Computed values

Compound  Method  Remark  Eb of the adatom relative to the free atom (negative = bound) [eV]
a single Co adatom on Co(0001) with Ta in a quarter of its top layer  RPBE  the same calculation in r2SCAN+rVV10 missed its lab check on metal adatoms; the added element's arrangement is assumed  -3.936
single iridium adatom on a bare AlN(10-10) surface  r2SCAN+rVV10  this method missed its lab check on metal adatoms  -3.841
isolated Mo adatom on Ru(0001) covered with 0.25 ML of Cl  r2SCAN+rVV10  this method missed its lab check on metal adatoms; the slab's magnetism may be an artefact; the added element's arrangement is assumed  -5.515
a single Cu adatom on Ta(110) with Sb in a quarter of its top layer  r2SCAN+rVV10  this method missed its lab check on metal adatoms; probably depends on the cell's size; the added element's arrangement is assumed  -3.699